We ran optB88-vdW//r2SCAN+rVV10 on the reaction O-H* + MoO2Cl2 → O-MoO2Cl* + HCl at a full inhibitor layer of 3-hexyne (bound by hexyne + H* → C6H11*; 2.7 per nm²), less one molecule per cell, on a-TiO2 with a surface OH coverage of 4.1 per nm² (1.46 nm² supercell) (remark: not checked against measurements; one patch of a glass that a learned potential made) and found that its ΔE, separated reactants → adsorbed products is -0.95 eV.

We ran r2SCAN + SOC + Boltzmann transport with a constant mean free path on ZrIrSn (P-62c) (r2SCAN structure) (remark: not checked against measurements) and found that its relative resistivity change in a transverse magnetic field (orbital effect, averaged over three axes, B times mean free path of 100 T nm) is 1.7 %, its relative resistivity change in a transverse magnetic field (orbital effect, averaged over three axes, B times mean free path of 1000 T nm) is 73 %, its longitudinal orbital MR (three-axis average, field × mean free path = 100 T nm) is 0.57 % and its longitudinal orbital MR (three-axis average, field × mean free path = 1000 T nm) is 16 %.

We ran a mean-field microkinetic model on r2SCAN+rVV10//rev-vdW-DF2 (worse than guessing on published processes) on thermal ALD, film: Al3Ta, starting surface: Al3Ta(110), Al-terminated, pulse sequence: Ta(CH3)3Cl2, Al(C2H5)3 (doses: 10 Pa for 2 s then 100 Pa for 10 s, with 5 s purges) (remark: this model missed its lab check; growth from the precursor alone may be false; the model has no sink for the precursor's carbon, so any that stays limits growth; saturation is unsure, as dense layers rebuild the surface; the cycles deposit an excess of the co-reactant's metal, off the film's composition, with solid Al4C3 favoured; the co-reactant alone keeps depositing its own metal) and found that its net Al atom uptake per ALD cycle at 300 °C is 440 atoms/nm² and its net Ta atom uptake per ALD cycle at 300 °C is 3.3 atoms/nm².

We ran rev-vdW-DF2//r2SCAN+rVV10 on the reaction O-H* + Hf(OtBu)4 → O-Hf(OtBu)3* + tBuOH (Hf(OtBu)4 = tetrakis(tert-butoxo)hafnium) at a full inhibitor layer of ethanol (bound by EtOH + OH* → C2H5O* + H2O; 5.9 per nm²) on a-HfO2 with a surface OH coverage of 6.7 per nm² (1.19 nm² supercell) (remark: not checked against measurements; a lower path may exist; crowded by its periodic images; from a constrained structure, not a true saddle; one patch of a glass that a learned potential made) and found that its activation barrier relative to the adsorbed state is 5.99 eV.

When a Zn_Si center in zinc-blende SiGe (F-43m) (an ordered alloy, charge -2, atom: Si with 4 Ge at 2.38 to 2.41 Å, 3.9 Å from the defect) is calculated with r2SCAN ΔSCF (remark: such values missed their lab check; one k-point can split like atoms by about 0.3 eV; the frozen core may make Si's shifts 10 to 20% too large), the Si 2p BE shift vs. pristine crystal is -0.59 eV, the Si 2p BE shift due to initial-state effects, relative to the perfect lattice is -0.58 eV and the final-state contribution to the Si 2p core-level shift relative to the perfect crystal is -0.01 eV.

When NiCuSb2 (P-3m1) (r2SCAN-optimized geometry) is calculated with HSE, the ρ₀λ product along a (constant mean free path approximation) is 10.4 ×10⁻¹⁶ Ω m², the ρ₀λ product along c (constant mean free path approximation) is 16.7 ×10⁻¹⁶ Ω m² and the resistivity-mean free path product ρλ in the constant-λ approximation (from the orientationally averaged conductivity) is 11.9 ×10⁻¹⁶ Ω m².

We ran ωB97M-V//ωB97X-D3(BJ) on the product complex of the gas-phase reaction CH3C(O)OH + Si(OH)3(Si(OH)3) → SiH(OH)3 + Si(OH)3(OC(O)(CH3)) (singlet; second reactant: a molecular model of an oxygen vacancy, which is an Si-Si bond; surface modeled: silica) (remark: not checked against measurements) and found that its relative enthalpy ΔH at 298 K (isolated reactants taken as zero) is -182.7 kJ/mol.

When the fragmentation of an isolated Ru(CO)3(NH3) molecule into Ru(CO)2(NH3)⁻ and CO upon electron attachment is calculated with r2SCAN-D4//ωB97X-D3(BJ) (remark: not checked against measurements), the thermochemical onset at 0 K is 1.15 eV.

When the gas-phase dissociative ionization e⁻ + CFClI → CFCl⁺ + I + 2 e⁻ is calculated with ωB97M-V//ωB97X-D3(BJ) (remark: not checked against measurements), the thermochemical onset at 0 K is 11.22 eV.

When an inhibitor layer of hexafluoroacetylacetone (enol) (bound by Hhfac → C5HO2F6* + ½ H2) on bare Cu(111) slab (1.48 nm² supercell) is calculated with RPBE//r2SCAN+rVV10 (remark: r2SCAN+rVV10 missed its lab check on layers' densities and losses), the saturated surface coverage, with filling stopped when sites run out or the energy gain per further molecule is more than 0.5 eV below that of the first is 2.0 molecules per nm².

We ran HSE06 on r2SCAN+rVV10 geometries on tetragonal (P42/nmc) ZrO2:Sc with Sc at a cation-site fraction of 6.25% and compensating V_O at an O-site fraction of 1.56% (coherent with the (111) plane of the polar phase at +3% biaxial strain, in its own most stable orientation, one SQS supercell (Zr30Sc2O63)) (remark: the same calculation in r2SCAN+rVV10 missed its lab check; the polar phase is strongly distorted; the tetragonal cell is distorted, and is tetragonal only on average) and found that its total energy difference with respect to the Pca2_1 ferroelectric film is -10.8 meV per formula unit.

We ran HSE06 on r2SCAN geometries on an O atom (neighbours Ga at 1.93 Å (which has 5 O), In at 2.09 Å (5 O), In at 2.11 Å (6 O), In at 2.16 Å (6 O); 3.86 Å from the defect) at interstitial H (charge -1; as H on metal; nearest metals In at 1.9 Å, Zn at 1.9 Å, In at 2.3 Å, Ga at 3.1 Å and In at 3.3 Å) in low-density a-InGaZnO4 model with ρ = 4.75 g·cm⁻³ (remark: such values missed their lab check; a learned potential made the glass; usually not the lowest form at this charge; includes a lasting rearrangement of the glass) and found that its ¹⁷O quadrupole coupling C_Q (eQV_zz/h) is -1.94 MHz and its electric field gradient asymmetry parameter is 0.61.

When the gas-phase dissociative electron attachment e⁻ + CuCp(OH) → Cu(OH)⁻ + Cp is calculated with ωB97M-V//ωB97X-D3(BJ) (remark: not checked against measurements; the double hybrid and the other functionals disagree), the thermochemical onset at 0 K is 1.16 eV.

When gaseous Rh(OH) (name: hydroxorhodium) is calculated with CCSD(T)//ωB97X-D3(BJ) (remark: not checked against measurements; a ground state's spin is unsure; not a one-electron transition, so may not be a spectrum's first strong band), the VDE of the anion is 1.18 eV.

We ran HSE06 on r2SCAN geometries on the metal with the most spin at an O vacancy (charge +1) in a-InGaZnO (In:Ga:Zn = 1:3:2) (remark: not checked against measurements; a learned potential made the glass; this method's Ga and In couplings were 30 to 70% too small in two measured radicals; the isotropic part lacks core polarization; such forms are almost never the stable ones; some sites may ionize in a larger cell) and found that its isotropic ⁶⁹Ga hyperfine coupling (mean over 25 sites where that is Ga) is 1673 MHz, its isotropic ⁶⁹Ga hyperfine coupling (lowest of 25 sites where that is Ga) is 679 MHz, its isotropic ⁶⁹Ga hyperfine coupling (highest of 25 sites where that is Ga) is 3077 MHz and its scatter (1σ) of the isotropic ⁶⁹Ga hyperfine coupling (over 25 sites where that is Ga) is 742 MHz.

We ran binary-encounter-Bethe (BEB) theory on Hartree-Fock orbitals with an ωB97M-V threshold on gaseous NiF(dmamp) (name: (1-dimethylamino-2-methyl-2-propoxo)fluoronickel) (remark: not checked against measurements; its ionization threshold is unsure; Hartree-Fock's electronic state may differ from DFT's) and found that its Maxwellian electron-impact ionization rate coefficient at T_e = 2 eV is 3e-16 m³/s, its Maxwellian electron-impact ionization rate coefficient at T_e = 3 eV is 2.6e-15 m³/s, its Maxwellian electron-impact ionization rate coefficient at T_e = 5 eV is 1.9e-14 m³/s and its Maxwellian electron-impact ionization rate coefficient at T_e = 10 eV is 1.2e-13 m³/s.